{"compound": "Ba2In2O5", "space_group": "#25", "method": "r²SCAN", "rms vibrational amplitude of barium along a single axis at T = 0 K [angstrom]": 0.037, "rms vibrational amplitude of indium along a single axis at T = 0 K [angstrom]": 0.036, "rms vibrational amplitude of oxygen along a single axis at T = 0 K [angstrom]": 0.064}
{"compound": "BaTe2", "space_group": "#140", "method": "r2SCAN+rVV10", "rms vibrational amplitude of barium along a single axis at T = 0 K [angstrom]": 0.042, "rms vibrational amplitude of tellurium along a single axis at T = 0 K [angstrom]": 0.044}
{"compound": "KSb2", "space_group": "#12", "method": "r2SCAN+rVV10", "rms vibrational amplitude of potassium along a single axis at T = 0 K [angstrom]": 0.070, "rms vibrational amplitude of antimony along a single axis at T = 0 K [angstrom]": 0.044}
{"compound": "leonardsenite (MgAlF5·2H2O)", "method": "r²SCAN", "rms vibrational amplitude of magnesium along a single axis at T = 0 K [angstrom]": 0.052, "rms vibrational amplitude of aluminum along a single axis at T = 0 K [angstrom]": 0.044, "rms vibrational amplitude of oxygen along a single axis at T = 0 K [angstrom]": 0.074, "rms vibrational amplitude of hydrogen along a single axis at T = 0 K [angstrom]": 0.152, "rms vibrational amplitude of fluorine along a single axis at T = 0 K [angstrom]": 0.060}
{"compound": "ScPdGe", "space_group": "#189", "method": "r²SCAN", "rms vibrational amplitude of scandium along a single axis at T = 0 K [angstrom]": 0.047, "rms vibrational amplitude of palladium along a single axis at T = 0 K [angstrom]": 0.040, "rms vibrational amplitude of germanium along a single axis at T = 0 K [angstrom]": 0.040}
{"compound": "TbNiGa2", "space_group": "#63", "method": "r²SCAN", "rms vibrational amplitude of terbium along a single axis at T = 0 K [angstrom]": 0.034, "rms vibrational amplitude of nickel along a single axis at T = 0 K [angstrom]": 0.043, "rms vibrational amplitude of gallium along a single axis at T = 0 K [angstrom]": 0.043}
{"compound": "Pb2SnO4", "space_group": "P42/mbc", "method": "r²SCAN", "rms vibrational amplitude of lead along a single axis at T = 0 K [angstrom]": 0.035, "rms vibrational amplitude of tin along a single axis at T = 0 K [angstrom]": 0.033, "rms vibrational amplitude of oxygen along a single axis at T = 0 K [angstrom]": 0.061}
{"compound": "Y6SeO12", "space_group": "#148", "method": "r²SCAN", "rms vibrational amplitude of yttrium along a single axis at T = 0 K [angstrom]": 0.035, "rms vibrational amplitude of selenium along a single axis at T = 0 K [angstrom]": 0.031, "rms vibrational amplitude of oxygen along a single axis at T = 0 K [angstrom]": 0.054}
{"compound": "Cs3RbCl4", "space_group": "#65", "method": "r2SCAN+rVV10", "rms vibrational amplitude of cesium along a single axis at T = 0 K [angstrom]": 0.053, "rms vibrational amplitude of rubidium along a single axis at T = 0 K [angstrom]": 0.058, "rms vibrational amplitude of chlorine along a single axis at T = 0 K [angstrom]": 0.071}
{"compound": "AgScP2S6", "space_group": "P-31c", "method": "r2SCAN+rVV10", "rms vibrational amplitude of silver along a single axis at T = 0 K [angstrom]": 0.067, "rms vibrational amplitude of scandium along a single axis at T = 0 K [angstrom]": 0.049, "rms vibrational amplitude of phosphorus along a single axis at T = 0 K [angstrom]": 0.047, "rms vibrational amplitude of sulfur along a single axis at T = 0 K [angstrom]": 0.055}
{"compound": "La2B4O9", "space_group": "#2", "method": "r²SCAN", "rms vibrational amplitude of lanthanum along a single axis at T = 0 K [angstrom]": 0.032, "rms vibrational amplitude of boron along a single axis at T = 0 K [angstrom]": 0.050, "rms vibrational amplitude of oxygen along a single axis at T = 0 K [angstrom]": 0.052}
{"compound": "Mg2Ga2Se3S2", "space_group": "#164", "method": "r2SCAN+rVV10", "rms vibrational amplitude of magnesium along a single axis at T = 0 K [angstrom]": 0.061, "rms vibrational amplitude of gallium along a single axis at T = 0 K [angstrom]": 0.044, "rms vibrational amplitude of selenium along a single axis at T = 0 K [angstrom]": 0.043, "rms vibrational amplitude of sulfur along a single axis at T = 0 K [angstrom]": 0.053}
{"compound": "Ba2InOsO6", "space_group": "#225", "method": "r²SCAN", "rms vibrational amplitude of barium along a single axis at T = 0 K [angstrom]": 0.035, "rms vibrational amplitude of indium along a single axis at T = 0 K [angstrom]": 0.030, "rms vibrational amplitude of osmium along a single axis at T = 0 K [angstrom]": 0.024, "rms vibrational amplitude of oxygen along a single axis at T = 0 K [angstrom]": 0.061}
{"compound": "MgAg2Zn", "space_group": "Fm-3m", "method": "r²SCAN", "rms vibrational amplitude of magnesium along a single axis at T = 0 K [angstrom]": 0.061, "rms vibrational amplitude of silver along a single axis at T = 0 K [angstrom]": 0.046, "rms vibrational amplitude of zinc along a single axis at T = 0 K [angstrom]": 0.049}
{"compound": "PtGeS", "space_group": "Pca21", "method": "r²SCAN", "rms vibrational amplitude of platinum along a single axis at T = 0 K [angstrom]": 0.027, "rms vibrational amplitude of germanium along a single axis at T = 0 K [angstrom]": 0.035, "rms vibrational amplitude of sulfur along a single axis at T = 0 K [angstrom]": 0.043}
{"compound": "BaScS2F", "space_group": "#123", "method": "r²SCAN", "rms vibrational amplitude of barium along a single axis at T = 0 K [angstrom]": 0.042, "rms vibrational amplitude of scandium along a single axis at T = 0 K [angstrom]": 0.044, "rms vibrational amplitude of sulfur along a single axis at T = 0 K [angstrom]": 0.054, "rms vibrational amplitude of fluorine along a single axis at T = 0 K [angstrom]": 0.070}
{"compound": "YCuS2", "space_group": "P212121", "method": "r²SCAN", "rms vibrational amplitude of yttrium along a single axis at T = 0 K [angstrom]": 0.041, "rms vibrational amplitude of copper along a single axis at T = 0 K [angstrom]": 0.056, "rms vibrational amplitude of sulfur along a single axis at T = 0 K [angstrom]": 0.051}
{"compound": "Mg6ZrO8", "space_group": "#225", "method": "r²SCAN", "rms vibrational amplitude of magnesium along a single axis at T = 0 K [angstrom]": 0.051, "rms vibrational amplitude of zirconium along a single axis at T = 0 K [angstrom]": 0.032, "rms vibrational amplitude of oxygen along a single axis at T = 0 K [angstrom]": 0.053}
{"compound": "CeAu2Al2", "space_group": "#129", "method": "r²SCAN", "rms vibrational amplitude of cerium along a single axis at T = 0 K [angstrom]": 0.037, "rms vibrational amplitude of gold along a single axis at T = 0 K [angstrom]": 0.035, "rms vibrational amplitude of aluminum along a single axis at T = 0 K [angstrom]": 0.053}
{"compound": "Zn2SnGeN4", "space_group": "I-4", "method": "r²SCAN", "rms vibrational amplitude of zinc along a single axis at T = 0 K [angstrom]": 0.040, "rms vibrational amplitude of tin along a single axis at T = 0 K [angstrom]": 0.031, "rms vibrational amplitude of germanium along a single axis at T = 0 K [angstrom]": 0.033, "rms vibrational amplitude of nitrogen along a single axis at T = 0 K [angstrom]": 0.050}
{"compound": "Cu6ZrWS8", "space_group": "#216", "method": "r²SCAN", "rms vibrational amplitude of copper along a single axis at T = 0 K [angstrom]": 0.052, "rms vibrational amplitude of zirconium along a single axis at T = 0 K [angstrom]": 0.035, "rms vibrational amplitude of tungsten along a single axis at T = 0 K [angstrom]": 0.030, "rms vibrational amplitude of sulfur along a single axis at T = 0 K [angstrom]": 0.051}
{"compound": "Th3P4-type La3Se4", "method": "r2SCAN+rVV10", "rms vibrational amplitude of lanthanum along a single axis at T = 0 K [angstrom]": 0.039, "rms vibrational amplitude of selenium along a single axis at T = 0 K [angstrom]": 0.043}
{"compound": "ZrRuI6", "space_group": "#157", "method": "r2SCAN+rVV10", "rms vibrational amplitude of zirconium along a single axis at T = 0 K [angstrom]": 0.042, "rms vibrational amplitude of ruthenium along a single axis at T = 0 K [angstrom]": 0.039, "rms vibrational amplitude of iodine along a single axis at T = 0 K [angstrom]": 0.046}
{"compound": "Rb7NaSi8", "space_group": "#205", "method": "r²SCAN", "rms vibrational amplitude of rubidium along a single axis at T = 0 K [angstrom]": 0.062, "rms vibrational amplitude of sodium along a single axis at T = 0 K [angstrom]": 0.075, "rms vibrational amplitude of silicon along a single axis at T = 0 K [angstrom]": 0.064}
{"compound": "In2TeSe", "space_group": "#187", "method": "r2SCAN+rVV10", "rms vibrational amplitude of indium along a single axis at T = 0 K [angstrom]": 0.044, "rms vibrational amplitude of tellurium along a single axis at T = 0 K [angstrom]": 0.042, "rms vibrational amplitude of selenium along a single axis at T = 0 K [angstrom]": 0.046}
{"compound": "Zn2SiO4-III", "space_group": "Pnma", "method": "r²SCAN", "rms vibrational amplitude of zinc along a single axis at T = 0 K [angstrom]": 0.043, "rms vibrational amplitude of silicon along a single axis at T = 0 K [angstrom]": 0.042, "rms vibrational amplitude of oxygen along a single axis at T = 0 K [angstrom]": 0.056}
{"compound": "Ca5Se4S", "space_group": "#71", "method": "r2SCAN+rVV10", "rms vibrational amplitude of calcium along a single axis at T = 0 K [angstrom]": 0.051, "rms vibrational amplitude of selenium along a single axis at T = 0 K [angstrom]": 0.042, "rms vibrational amplitude of sulfur along a single axis at T = 0 K [angstrom]": 0.053}
{"compound": "Ba3SrRe2O9", "space_group": "#176", "method": "r²SCAN", "rms vibrational amplitude of barium along a single axis at T = 0 K [angstrom]": 0.039, "rms vibrational amplitude of strontium along a single axis at T = 0 K [angstrom]": 0.036, "rms vibrational amplitude of rhenium along a single axis at T = 0 K [angstrom]": 0.027, "rms vibrational amplitude of oxygen along a single axis at T = 0 K [angstrom]": 0.064}
{"compound": "Al2Si4O10(O2)", "space_group": "#2", "method": "r2SCAN+rVV10", "rms vibrational amplitude of aluminum along a single axis at T = 0 K [angstrom]": 0.043, "rms vibrational amplitude of silicon along a single axis at T = 0 K [angstrom]": 0.040, "rms vibrational amplitude of oxygen along a single axis at T = 0 K [angstrom]": 0.055}
{"compound": "Ba6P3O", "space_group": "#36", "method": "r2SCAN+rVV10", "rms vibrational amplitude of barium along a single axis at T = 0 K [angstrom]": 0.044, "rms vibrational amplitude of phosphorus along a single axis at T = 0 K [angstrom]": 0.061, "rms vibrational amplitude of oxygen along a single axis at T = 0 K [angstrom]": 0.070}
{"compound": "YNiAl2", "space_group": "#63", "method": "r²SCAN", "rms vibrational amplitude of yttrium along a single axis at T = 0 K [angstrom]": 0.039, "rms vibrational amplitude of nickel along a single axis at T = 0 K [angstrom]": 0.042, "rms vibrational amplitude of aluminum along a single axis at T = 0 K [angstrom]": 0.051}
{"compound": "Cu2CdGeTe2Se2", "space_group": "#5", "method": "r2SCAN+rVV10", "rms vibrational amplitude of copper along a single axis at T = 0 K [angstrom]": 0.054, "rms vibrational amplitude of cadmium along a single axis at T = 0 K [angstrom]": 0.047, "rms vibrational amplitude of germanium along a single axis at T = 0 K [angstrom]": 0.042, "rms vibrational amplitude of tellurium along a single axis at T = 0 K [angstrom]": 0.040, "rms vibrational amplitude of selenium along a single axis at T = 0 K [angstrom]": 0.044}